Computed values

1. pristine (100) surface of TiN, reaction [C2H3O2]* + Mo(NMe2)4 → NMe2* + [C2H3O2]Mo(NMe2)3* (Mo(NMe2)4 = tetrakis(dimethylamido)molybdenum) at a full inhibitor layer of acetic acid (bound by AcOH → C2H3O2* + ½ H2; 5.6 per nm²), 1.78 nm² supercell: r2SCAN+rVV10 (remark: not checked against measurements; from a constrained structure, not a true saddle; its electronic state is in doubt) ETS relative to the separated reactants 2.91 eV, reaction barrier from the adsorbed state 3.45 eV
2. bare W(110), reaction Mo(C6H6)2 → C12H11Mo* + H* (by C-H scission) at a full inhibitor layer of bis(dimethylamino)dimethylsilane (bound by SiMe2(NMe2)2 → SiC4H12N* + C2H6N*; 1.3 per nm²), less one molecule per cell,, 1.48 nm² cell, gas at 10 Pa: transition-state theory on optB88-vdW//r2SCAN+rVV10 (remark: not checked against measurements; a structure isn't fully relaxed; assumes that the H is carried off; with estimated vibrations) log10(r_net / s⁻¹) per site at 150 °C, competing reactions neglected 4.2, log10(r_net / s⁻¹) per site at 250 °C, competing reactions neglected 4.2, log10(r_net / s⁻¹) per site at 350 °C, competing reactions neglected 4.1
3. silanol-terminated SiO2 (α-cristobalite, (101) face) with 4.9 single ≡Si–OH sites per nm², C atom (in C2H7OSi; bonded to 3 H and Si; one of 2 alike) of the adsorbed product of the step O-SiMe2(NMe2)* + H2O → O-SiMe2(OH)* + HNMe2 (earlier: SiMe2(NMe2)2 binds at O-H and loses NMe2 as HNMe2), θ = 0.61 nm⁻²: r2SCAN ΔSCF on r2SCAN+rVV10 geometries (remark: not checked against measurements; the product may have lower forms) C 1s core-level binding energy minus that of C bonded to 3 H and one Si in SiMe2(NMe2)2(g) 0.34 eV, initial-state contribution to the C 1s core-level shift relative to C bonded to 3 H and Si in gas-phase SiMe2(NMe2)2 0.70 eV, final-state screening contribution to the C 1s core-level shift vs C bound to 3 H and one Si in gaseous bis(dimethylamino)dimethylsilane -0.36 eV
4. Mn_6/Gr, lowest-energy isomer identified, without surface reaction: rev-vdW-DF2 (remark: the same calculation in r2SCAN+rVV10 missed its lab check; a cluster changed between flat and heaped in this method; the flat form may be barely stable, or a saddle) energy gain per atom on clustering of isolated adatoms (positive if clustering is favorable) 1.62 eV, detachment energy of one atom to an isolated adatom 2.66 eV, cohesive energy per atom of the adsorbed cluster, including its bonding to the surface, vs. free atoms (positive = bound) 1.81 eV, fragmentation energy into adsorbed clusters of 4 and 2 atoms 3.30 eV, fragmentation energy into adsorbed clusters of 3 and 3 atoms 3.41 eV
5. clean (111) facet of Cu, reaction C8H17S* → C8H17* + S* at a full inhibitor layer of 1-octanethiol (bound by OctSH → C8H17S* + ½ H2; 6.1 per nm²), 1.48 nm² supercell: r2SCAN+rVV10 transition-state Bader charge of the reacting Cu atom 0.32 e, transition-state Bader charge of the reacting C atom -0.16 e, transition-state Bader charge of the reacting S atom -0.60 e
6. gas-phase dissociative electron attachment e⁻ + AlCl(OSiMe3) → AlCl + OSiMe3⁻: PBE0-D3(BJ)//ωB97X-D3(BJ) (remark: not checked against measurements) thermodynamic threshold (T = 0 K) 0.91 eV
7. gaseous W(tBu)Cl4, name: (tert-butyl)tetrachlorotungsten: ωB97M-V//ωB97X-D3(BJ) (remark: not checked against measurements; a ground state's spin is unsure) adiabatic IE 8.11 eV
8. diamond cubic Si (Fd-3m), Ge on Si's site next to N on Si's site, charge +1, atom: Si with 1 N at 1.97 Å and 3 Si at 2.40 to 2.42 Å, 2.0 Å from the defect: PBEsol ΔSCF on r2SCAN geometries (remark: such values missed their lab check; one k-point can split like atoms by about 0.3 eV; the frozen core may make Si's shifts 10 to 20% too large; less sure, as charge may have moved towards the hole) ΔBE(Si 2p) vs. defect-free bulk 1.27 eV
9. the reaction Ti(N(CH3)2)4* → Ti(N(CH3)2)3* + N(CH3)2* on Si-terminated C54-TiSi2(111) precovered with 8.8 Si per nm², 1.82 nm² cell: r2SCAN+rVV10//rev-vdW-DF2 (remark: the same calculation in rev-vdW-DF2 missed its lab check on clean surfaces' barriers; the surface itself rearranges; the barrier may be far too high, as the path may not begin at the reactant's lowest pose; the search may have missed a lower arrangement of the layer; DFT didn't follow the whole path) reverse reaction barrier with respect to separately adsorbed products 1.83 eV
10. bare, unpassivated (110) RuAl, C atom (bonded to 3 H and C) of intact adsorbed HNEtMe, θ = 1.00 nm⁻²: r2SCAN+rVV10 shortest C-H bond distance 1.09 Å, d_max(C–H) 1.11 Å, interatomic distance between bonded C atoms 1.51 Å, Δz above the uppermost heavy atom of the adsorbate-free surface 3.1 Å
11. aqueous cleavage of the Si-O bond of Si(CH3)2-O in the ring Si(CH3)2O(SiH2O)2 (a cluster model of a low-k organosilicate) by HF, plus 3 explicit H2O, etchant conc. 1 M, proceeding associatively: LC-ωPBE-D3(BJ)/SMD//B3LYP-D4 (remark: this method missed its lab check; in ωB97M-V/SMD it lies below a neighboring minimum, so is no barrier from that side) free energy of TS1 with respect to the isolated reactants at 25 °C (Si–F formation with 2 H transfers) 84.3 kJ/mol, G(TS2) − ΣG(isolated reactants) for Si–O bond breaking with 2 H transfers at 25 °C 87.0 kJ/mol
12. H-covered Si(001)-(2×1) having one P atom as the nearest non-bonded neighbour of the reaction site among equivalent top-layer sites, reaction H* + H* → H2(g) (recombinative desorption) at neighbouring atoms of two dimers in one row (Si-H and Si-H), no H on P, 2.36 nm² surface cell: transition-state theory on ωB97M-V//r2SCAN+rVV10 (remark: r2SCAN+rVV10 missed its lab check on barriers) log k (base 10, s⁻¹), 400 °C -7.0, log k (base 10, s⁻¹), 600 °C -2.2, log k (base 10, s⁻¹), 800 °C 0.9, log k (base 10, s⁻¹), 1000 °C 3.0
13. first intermediate on the reaction path for Si–O cleavage by HF2⁻(aq) in SiO2 modeled as the Si(OH)3-OSi(OH)3 cluster, 3 further explicit waters, etchant at 1 mol/L, associative path; at this point: adduct: B3LYP-D4/C-PCM interatomic distance r(Si-O) for the bond to the departing group 1.719 Å, interatomic distance between Si and F in the new bond 1.742 Å, entering group–reaction centre–leaving group bond angle 178 deg
14. NiPdGe (P4/nmm), r2SCAN-optimized geometry: PBEsol (ρ₀λ)_a, constant mean free path 25.6 ×10⁻¹⁶ Ω m², resistivity–mean free path product for transport along c, constant-λ approximation 31.0 ×10⁻¹⁶ Ω m², ρ·λ (constant-MFP model, with ρ taken as 3/Tr σ) 27.2 ×10⁻¹⁶ Ω m²
15. dissociative electron ionisation of an isolated GeF3(NH2) molecule into GeF2(NH2)⁺, atomic fluorine and 2 outgoing electrons: ωB97M-V//ωB97X-D3(BJ) (remark: not checked against measurements) thermodynamic threshold (T = 0 K) 13.80 eV
16. inward migration of atomic nitrogen at the (111) surface of aluminum, N coverage 2.0 atoms/nm², from the most stable surface site to the most stable subsurface site up to 2.15 Å deep: r2SCAN+rVV10 on rescaled rev-vdW-DF2 geometries (remark: a lower route may have been missed) effective barrier for the overall process, ZPE not included 1.30 eV
17. gas-phase reaction Al(EtCp) → AlH + cyclo[C(CHCH3)CHCHCHCH]: optB88-vdW//PBE0-D3(BJ) (remark: the same calculation in ωB97M-V missed its lab check on main-group barriers; the saddle lies below the separated products) activation enthalpy at 298 K (one step) 179.5 kJ/mol
18. SiCl2I2* → SiCl2I* + I* on the Mo/Si-terminated (110) surface of tetragonal MoSi2: r2SCAN+rVV10//rev-vdW-DF2 (remark: the same calculation in rev-vdW-DF2 missed its lab check; the barrier may be too low, as DFT didn't follow the whole path) activation energy from the adsorbed reactant 0.27 eV, TS energy vs. gas-phase reactant -2.36 eV
19. a-Si3N4 surface bearing 4.3 NH2 groups and 4.3 NH groups per nm², isopropanol adsorbed, 1.16 nm² surface unit cell, gas-phase pressure of 10 Pa: transition-state theory on optB88-vdW//r2SCAN+rVV10 (remark: not checked against measurements; one patch of a glass that a learned potential made; the slab has a lower form) log10(equilibrium coverage) of the molecularly adsorbed species at 250 °C, as a fraction of sites and with reactions neglected -4.3
20. amorphous In-Ga-Zn oxide (In:Ga:Zn = 2:3:1), metal with a share of the trapped electrons at an O vacancy holding one H (charge -1; with two electrons trapped on metals): HSE06 on r2SCAN geometries (remark: such values missed their lab check, which had only other elements; a learned potential made the glass; most sites may ionize in a larger cell; some sites include a lasting rearrangement of the glass; most sites are probably less stable than at charge +1) average magnitude of C_Q = e²qQ/h for ¹¹⁵In over 5 sites where the species is In 223 MHz, lowest absolute value of C_Q(¹¹⁵In) across 5 sites occupied by indium 101 MHz, largest absolute ¹¹⁵In quadrupole coupling constant C_Q among 5 sites where the atom is In 363 MHz, variability (1 SD) in the magnitude of the ¹¹⁵In QCC (C_Q) across 5 In-occupied sites 96 MHz
21. surface reaction PH(ads) → H(ads) + P(ads) on Al/Ir-terminated IrAl(110): rev-vdW-DF2 (remark: the saddle is mainly another motion than the bond's breaking) P-H bond length in the transition state (breaking bond) 1.46 Å, transition-state imaginary-mode wavenumber with immobile slab atoms, sign dropped 439 cm⁻¹, q_ads(TS), net Bader charge -0.42 e, ZPE difference between transition state and initial state -0.04 eV
22. a-In–Ga–Zn–O with cation ratio In:Ga:Zn = 1:1:2, Zn atom (bonded to 4 O; 3.46 Å from the defect) at an O vacancy (charge +2; the missing O was bonded to 2 Ga and 1 Zn; nearest metals Ga at 2.1 Å, Zn at 2.4 Å, Zn at 3.1 Å, Ga at 3.2 Å and Zn at 3.5 Å): HSE06 on r2SCAN geometries (remark: such values missed their lab check; a learned potential made the glass) ⁶⁷Zn quadrupole coupling constant (C_Q) 21.3 MHz
23. h-boron nitride (P6_3/mmc), point defect Mg_B: HSE06 (remark: not checked against measurements) highest stable defect charge state 1 e, lowest charge state that is stable -1 e
24. rutile TiO2 with 2 Ti replaced by Sc and 1 oxygen vacancy in a supercell of 8 formula units, (110) layer lattice-matched by strain to MoO2, lowest in energy of the arrangements tried, Cm space group, parent rutile cell axes with a ≤ b: LDA (remark: not checked against measurements; for one orientation of the dopants) unit cell parameter a 4.932 Å, unit-cell edge length b 4.946 Å, cell parameter along the c axis 2.759 Å, unit-cell volume per formula unit (V/Z) 33.48 Å³, maximum absolute deviation of the lattice angles α, β, γ from 90° 6.0 deg
25. elementary step NH2CH2CH2NH2* → NH2CH2CH2NH* + H* at the Al/Ni-terminated (110) surface of NiAl: rev-vdW-DF2 (remark: this method missed its lab check) activation energy from the adsorbed reactant 0.84 eV, TS energy vs. gas-phase reactant -0.70 eV
26. isolated neutral C–Cl atom pair, lowest electronic state identified: scalar-relativistic r2SCAN HOMO eigenvalue at an interatomic distance of 0.1 Å -2.96 eV, HOMO eigenvalue at an interatomic distance of 0.125 Å -2.95 eV, HOMO eigenvalue at an interatomic distance of 0.15 Å -2.97 eV, HOMO eigenvalue at an interatomic distance of 0.2 Å -2.98 eV, HOMO eigenvalue at an interatomic distance of 0.25 Å -2.18 eV, HOMO eigenvalue at an interatomic distance of 0.3 Å -2.75 eV
27. a-In–Ga–Zn–O with cation ratio In:Ga:Zn = 2:1:1, O atom (bonded to 2 In and 2 Ga at 1.88 to 2.47 Å), quenched structure 3, no defects: LAK on r2SCAN geometries (remark: such values missed their lab check; a learned potential made the glass) ¹⁷O NMR quadrupolar coupling parameter C_Q -2.48 MHz
28. first intermediate in the aqueous cleavage of the B-N bond of B(OH)2-NHB(NH2)2 (a cluster model of boron nitride) by HF2⁻, 3 further explicit waters, etchant at 1 mol/L, associative path; at this point: adduct: B3LYP-D4/C-PCM interatomic distance r(B-N) for the bond to the departing group 1.528 Å, interatomic distance between B and F in the new bond 1.504 Å, entering group–reaction centre–leaving group bond angle 107 deg
29. tetragonal germanium oxide, O-vacancy-assisted migration of O-site F, path: the lowest for long-range travel along one line, charge +3: r2SCAN (remark: the pair may not be bound; a rival form or path lies close; not checked against measurements) migration volume (positive if pressure raises the barrier) 1.9 Å³, rate of change of the diffusion barrier with equibiaxial tensile strain in the (001) plane 40 meV/%, minimum strain derivative of the migration barrier over orientations, uniaxial stress along [100] (tensile strain positive) -13 meV/%, highest change in migration barrier per unit tensile strain over all orientations, uniaxial stress along [100] 34 meV/%
30. a Ga vacancy near the interface of Al2O3 on GaN(0001), 4.2 Å into the GaN from interface 2, the N face, (000-1), of GaN against Al2O3, at a site bonded to 4 N: HSE06 (remark: one site in one model; this method missed its lab check) isotropic part of the 14N hyperfine tensor at the atom with the largest spin, charge state -2 38.9 MHz
31. gas-phase dissociative electron attachment e⁻ + TeHPh → TePh⁻ + H: ωB97M-V//ωB97X-D3(BJ) (remark: not checked against measurements) thermodynamic threshold (T = 0 K) 0.57 eV
32. H2O/2OH defect from one additional water molecule in amorphous In-Ga-Zn-O (cation composition 1:1:4), Fermi level at the conduction band minimum, against water vapour: DD-PBE0 (remark: a learned potential made the glass; not checked against measurements, and a related check on crystals missed; without dispersion) standard deviation over sites beside voids of the formation energy (charge 0, as two hydroxyls) 0.21 eV, standard deviation over sites beside voids of the formation energy (charge 0, as a whole molecule) 0.62 eV